crystal; system; functional; unit cell dimension a [Å]; c lattice constant [Å]; ⟨d⟩ from the doped site to its 6 NNs [Å]; per-atom volume change ΔV/V0 [%]
NiAs-type aluminium phosphide; substitutional tin impurity at the phosphorus site, 1 in 18; DFT (r2SCAN); 3.610; 5.798; 2.756; 2.673